Computed values

Within DFT-PBEsol, the (010) surface of Ag2CuSn [P21/m] (9.1 Å film) is found to have a density of states within about 0.2 eV of the Fermi level of 0.266 states/eV per atom.
The (001) surface of Ru2GaBi [P21] (15.2 Å film) was studied in DFT-PBE, where its density of states within about 0.2 eV of the Fermi level equals 0.930 states/eV per atom.
Within DFT (LDA), SnHfSe₄ [C2/m] is found to have a density of states within about 0.2 eV of the Fermi level of 0.256 states/eV per atom.
gamma-titanium monoaluminide was studied in DFT-r2SCAN, where its density of states within about 0.2 eV of the Fermi level equals 0.785 states/eV per atom and its mean Fermi velocity equals 4.134 10⁵ m/s.
Within revPBE, TiRuGe [P4/nmm] is found to have a density of states within about 0.2 eV of the Fermi level of 0.442 states/eV per atom.
Within DFT-PBEsol, a thin (101̄0)-oriented layer of CrPtSb₂ (about 7 Å thick) is found to have a density of states within about 0.2 eV of the Fermi level of 0.499 states/eV per atom, a spin polarisation near the Fermi level of 33.45 % and a largest spin moment on one atom of 2.932 μB.
Within DFT-PBE, TaAl [P4/mmm] is found to have a density of states within about 0.2 eV of the Fermi level of 0.377 states/eV per atom and a mean Fermi velocity of 6.101 10⁵ m/s.
Heusler SnAg₂Li(1 1 0) surface (4.6 Å film) was studied in DFT-PBE, where its density of states within about 0.2 eV of the Fermi level equals 0.342 states/eV per atom.
Mo₄Ti(1 1 0) surface [I4/m] (10.0 Å film) was studied in DFT (LDA), where its density of states within about 0.2 eV of the Fermi level equals 0.953 states/eV per atom.
MoWTaTi(0 1 0) surface [Cmm2] (4.5 Å film) was studied in DFT-PBE, where its density of states within about 0.2 eV of the Fermi level equals 1.029 states/eV per atom.
InNbTiC [P6̄m2] was studied in DFT-PBEsol, where its density of states within about 0.2 eV of the Fermi level equals 0.365 states/eV per atom.
delta-titanium(II) hydride(1 1 1) surface (7.7 Å film) was studied in DFT-r2SCAN, where its density of states within about 0.2 eV of the Fermi level equals 0.656 states/eV per atom.
InCuSSe [P3m1] was studied in WC, where its density of states within about 0.2 eV of the Fermi level equals 0.193 states/eV per atom and its mean Fermi velocity equals 2.586 10⁵ m/s.
Within DFT-PBEsol, orthorhombic platinum monosilicide(1 0 0) surface (14.0 Å film) (remark: doubtful: the k-mesh, or the interpolation on it, may be too coarse) is found to have a density of states within about 0.2 eV of the Fermi level of 0.298 states/eV per atom.
ZrCuSi2 [P4/nmm] was studied in WC, where its density of states within about 0.2 eV of the Fermi level equals 0.400 states/eV per atom.
Within AM05, L12 Ni₃Pd [Pm3̄m] is found to have a density of states within about 0.2 eV of the Fermi level of 1.776 states/eV per atom, a mean Fermi velocity of 2.495 10⁵ m/s, a spin polarisation near the Fermi level of -79.18 % and a largest spin moment on one atom of 0.716 μB.
Within DFT-PBEsol, CuPd₂Li(1 1 0) surface [Fm3̄m] (4.2 Å film) (remark: doubtful) is found to have a density of states within about 0.2 eV of the Fermi level of 0.601 states/eV per atom.
Within revPBE, hcp copper is found to have a density of states within about 0.2 eV of the Fermi level of 0.324 states/eV per atom and a mean Fermi velocity of 9.950 10⁵ m/s.
Within DFT-PBE, the (010) surface of Pt2GeSi [Pmc21] (6.1 Å film) is found to have a density of states within about 0.2 eV of the Fermi level of 0.571 states/eV per atom.
Within PW91, GePb₂ [I4̄m2] is found to have a density of states within about 0.2 eV of the Fermi level of 0.314 states/eV per atom.
Within DFT-PBEsol, Cu₃Co(1 1 0) surface [Pmmm] (6.1 Å film) is found to have a density of states within about 0.2 eV of the Fermi level of 0.847 states/eV per atom, a spin polarisation near the Fermi level of -56.10 % and a largest spin moment on one atom of 1.537 μB.
WC-type molybdenum monophosphide(112̄0) surface (6.5 Å film) was studied in rev-vdW-DF2, where its density of states within about 0.2 eV of the Fermi level equals 0.791 states/eV per atom.
Mo₂Ta₃ [Fmmm] was studied in r2SCAN+rVV10, where its density of states within about 0.2 eV of the Fermi level equals 0.778 states/eV per atom.
Within DFT-PBEsol, C54 titanium disilicide(0 0 1) surface (8.6 Å film) is found to have a density of states within about 0.2 eV of the Fermi level of 0.803 states/eV per atom.
WZrSi(0 1 0) surface [Ima2] (9.4 Å film) was studied in PW91, where its density of states within about 0.2 eV of the Fermi level equals 0.837 states/eV per atom.
NiTiGe₂(1 0 0) surface [Pmn2₁] (9.7 Å film) was studied in optB88-vdW, where its density of states within about 0.2 eV of the Fermi level equals 0.557 states/eV per atom.
corundum-type dititanium trioxide(0001) surface [R3̄c] (9.3 Å film) was studied in DFT-PBE, where its density of states within about 0.2 eV of the Fermi level equals 1.053 states/eV per atom.
Within DFT (LDA), ScBSe3 [I-4m2] is found to have a density of states within about 0.2 eV of the Fermi level of 0.314 states/eV per atom, a shear modulus (Hill average) of 44.75 GPa, a Young's modulus (Hill average) of 115.2 GPa, an elastic constant C11 of 155.3 GPa, an elastic constant C12 of 95.32 GPa and an elastic constant C13 of 36.04 GPa.
Within DFT (LDA), a thin (001)-oriented layer of titanium monosilicide (about 10 Å thick, with C for the outermost Si) is found to have a density of states within about 0.2 eV of the Fermi level of 0.759 states/eV per atom.
The (100) surface of Ti2SiGe [Pmn21] (9.2 Å film) was studied in DFT-PBEsol, where its density of states within about 0.2 eV of the Fermi level equals 0.637 states/eV per atom.
Ni₃FeB₂(1 1 0) surface [Fmm2] (5.4 Å film) was studied in DFT (LDA) (remark: not the ground state), where its density of states within about 0.2 eV of the Fermi level equals 0.878 states/eV per atom, its spin polarisation near the Fermi level equals -51.13 % and its largest spin moment on one atom equals 2.715 μB.
Within DFT (LDA), tetragonal lanthanum carbide is found to have a density of states within about 0.2 eV of the Fermi level of 0.311 states/eV per atom and a mean Fermi velocity of 8.311 10⁵ m/s.